Compound  Space group  System  Method  Remark  Site-projected net spin of p character (PAW sphere) [electrons]
wurtzite AlN  P63mc, No. 186  zinc substitutional on aluminum complexed with a zinc substitutional on aluminum (ZnAl–ZnAl), charge +1, spin 3/2, about Cs symmetry, nucleus: N with 3 Al at 1.87 to 1.91 Å and 1 Zn at 1.98 Å, 3.26 Å from the atom with the most spin, mean of 2 alike  HSE06  -  0.176
corundum (Al2O3)  -  lithium substitutional on aluminum (LiAl), charge -1, spin 1/2, about C1 symmetry, nucleus: O with 3 Al at 1.80 to 1.86 Å and 1 Li at 2.23 Å, 2.69 Å from the atom with the most spin  HSE06  -  0.023
monoclinic ZrO2  -  magnesium substitutional on zirconium complexed with a tantalum substitutional on zirconium (MgZr–TaZr), charge -2, spin 1/2, about C1 symmetry, nucleus: O with 1 Zr at 1.98 Å, 1 Ta at 2.00 Å and 1 Mg at 2.16 Å, 2.0 Å from the atom with the most spin  HSE06  -  -0.004
alpha-GaN  -  manganese substitutional on gallium complexed with fluorine at an interstitial site (Mn(Ga)–F(i)), charge 0, spin 3/2, about Cs symmetry, nucleus: N with 3 Ga at 1.93 to 2.05 Å and 1 Mn at 1.97 Å, 1.97 Å from the atom with the most spin, mean of 2 alike  HSE06  -  -0.121
c-BN  -  boron vacancy complexed with hydrogen at an interstitial site (V(B)–H(i)), charge +1, spin 3/2, about C3v symmetry, nucleus: N with 4 B at 1.57 Å, 2.41 Å from the atom with the most spin, mean of 3 alike  HSE06  a state with opposed spins is lower; not HSE06's ground state  0.048
zircon-type HfSiO4  -  aluminum substitutional on silicon complexed with a lanthanum substitutional on hafnium (AlSi–LaHf), charge -1, spin 1/2, about C1 symmetry, nucleus: O with 1 Si at 1.64 Å and 2 Hf at 2.14 to 2.28 Å, 2.37 Å from the atom with the most spin  HSE06  -  0.134
baddeleyite-type HfO2  -  indium substitutional on hafnium complexed with a titanium substitutional on hafnium (InHf–TiHf), charge 0, spin 1/2, about C1 symmetry, nucleus: O with 3 Hf at 2.14 to 2.22 Å and 1 Ti at 2.27 Å, 2.85 Å from the atom with the most spin  HSE06  a lower, rearranged state exists  0.015
hexagonal La2O3  P-3m1  Al on La's site next to a vacancy of O, charge +1, spin 1/2, on the O site with 6 La at a mean 2.73 Å, about Cs symmetry, nucleus: O with 1 Al at 1.80 Å and 3 La at 2.52 to 2.68 Å, 5.4 Å from the atom with the most spin, mean of 2 alike  HSE06  -  0.006